Simulation summary

When ScLu2AlO6 (C2/m) is calculated with HSE06, the mean distance from the Lu site to its 5 nearest neighbours is 2.244 Å.